DFT results

Crystal & Symmetry & Case & Functional & Remark & Highest zone-center phonon frequency [cm⁻¹] \\
\hline
tetragonal YZn$_{2}$Ge & P4/mmm, #123 & - & PET-OMAD-S (machine-learned potential) & without LO-TO splitting & 227 \\
tetragonal RuIrNi$_{2}$Si$_{8}$ & P4/mmm, #123 & - & DFT-HSE06 & without LO-TO splitting & 435 \\
Mg3ZrIr4 & Im-3m & - & DFT-PBEsol & without LO-TO splitting & 340 \\
tetragonal W$_{2}$RuNi & P4/mmm, #123 & - & DFT-HSE06 & without LO-TO splitting & 251 \\
Si4GeSn3 & Pmm2 & -0.8% biaxial strain in the (010) plane & DFT-HSE06 & without LO-TO splitting & 444 \\
rhombohedral LiPbNO & R3m, #160 & - & SevenNet-l3i5 (machine-learned potential) & without LO-TO splitting & 494 \\
Ni5Al3 & Cmmm & -1% biaxial strain in the (100) plane & DFT-PBEsol & without LO-TO splitting & 407 \\
LuMg2As2 & P-3m1 & - & DFT-r2SCAN & without LO-TO splitting & 289 \\
L12 Ni3Fe & Pm-3m & - & DFT-PBEsol & without LO-TO splitting & 288 \\
triclinic CuAgGa$_{2}$S$_{2}$Se$_{2}$ & P1, #1 & using the CuAgIn$_{2}$S$_{2}$Se$_{2}$ cell parameters & DFT-r2SCAN & without LO-TO splitting & 273 \\
orthorhombic CdZn$_{7}$Se$_{2}$Te$_{6}$ & Pmm2, #25 & -0.8% (010) biaxial strain & DFT-PBEsol & without LO-TO splitting & 207 \\
orthorhombic LaScSe$_{3}$ & Pnma, #62 & - & DFT-r2SCAN & without LO-TO splitting & 267 \\
rhombohedral Mg$_{2}$Zn$_{3}$SSe$_{4}$ & R3m, #160 & -1.6% (10$\bar{1}$0) biaxial strain & PET-OMat-S (machine-learned potential) & without LO-TO splitting & 332 \\
trigonal Sc$_{2}$C & P$\bar{3}$m1, #164 & -0.5% (0001) biaxial strain & DFT-r2SCAN & without LO-TO splitting & 483 \\
cubic ZnPd$_{2}$In & Fm$\bar{3}$m, #225 & - & BEEF-vdW & without LO-TO splitting & 158 \\
monoclinic Cd$_{3}$ZnSe$_{3}$Te & Cm, #8 & under uniaxial strain of +1.5% in the [100] direction, other dimensions fixed & DFT-HSE06 & without LO-TO splitting & 184 \\
Pb3SnS4 & R-3m & - & SevenNet-0 (machine-learned potential) & without LO-TO splitting & 232 \\
PbPtS2Se2 & Imm2 & - & DFT-PBEsol & without LO-TO splitting & 314 \\
HfPdGeSi & Pmn21 & - & PET-OMat-S (machine-learned potential) & without LO-TO splitting & 343 \\
trigonal SrRuIrO$_{6}$ & P312, #149 & - & SevenNet-l3i5 (machine-learned potential) & without LO-TO splitting & 592 \\
monoclinic NbV$_{2}$Al$_{3}$ & C2/m, #12 & - & PET-OMAD-S (machine-learned potential) & without LO-TO splitting & 370 \\
monoclinic Ca$_{2}$Ta$_{2}$O$_{7}$ & C2/m, #12 & - & DFT-r2SCAN & without LO-TO splitting & 906 \\
L10 FePt & P4/mmm, #123 & under uniaxial strain of +3% in the [100] direction, other dimensions fixed & PET-OMat-S (machine-learned potential) & without LO-TO splitting & 205 \\
Mg2ZrPd & P4/mmm & - & DFT-PBEsol & without LO-TO splitting & 275 \\